When orthorhombic CuBa₂H₄Cl in Ama2 is calculated with r2SCAN meta-GGA, the density is 4.06 g/cm³, the energy above competing phases is 63 meV/atom and the cohesive energy is 3.22 eV/atom. We ran r2SCAN meta-GGA on Sc2O3 in Pbcn and found that its density is 4.05 g/cm³, its energy above competing phases is 71 meV/atom and its cohesive energy is 7.10 eV/atom. In experiments on Sc2O3 (Ia-3), the cohesive energy is 7.07 eV per atom (heats of formation). In experiments on Sc2O3 (cubic, Ia-3), the density is 3860 kg/m³. When Sr4Bi2O in I4/mmm is calculated with r2SCAN meta-GGA, the density is 5.88 g/cm³, the energy above competing phases is -65 meV/atom and the cohesive energy is 3.79 eV/atom. When tetragonal Cr₅B₄ in P4₂/mmc is calculated with r2SCAN meta-GGA, the density is 6.41 g/cm³, the energy above competing phases is 46 meV/atom, the cohesive energy is 5.02 eV/atom and the states at Fermi level is 0.50 per eV per atom. We ran r2SCAN meta-GGA on NaHf2N3 in P-3m1 and found that its density is 9.28 g/cm³, its energy above competing phases is -146 meV/atom and its cohesive energy is 6.36 eV/atom. We ran r2SCAN meta-GGA on cubic IrNi₃O₄ in Pm3̄m and found that its density is 9.20 g/cm³, its energy above competing phases is 438 meV/atom, its cohesive energy is 4.67 eV/atom and its states at Fermi level is 0.37 per eV per atom. We ran r2SCAN meta-GGA on monoclinic TaSbO₅ in Cc and found that its density is 7.72 g/cm³, its energy above competing phases is -18 meV/atom and its cohesive energy is 5.80 eV/atom. When tetragonal IrPd₂O₆ in P4₂/mnm is calculated with DFT (PBEsol), the density is 8.63 g/cm³, the energy above competing phases is 12 meV/atom and the states at Fermi level is 0.71 per eV per atom.